Within r2SCAN+rVV10, Sn<sub>3</sub>GeO<sub>4</sub> (P1, no. 1) is found to have an energy of mixing from GeO and SnO in the Pca21 structure of -6.818 meV/atom.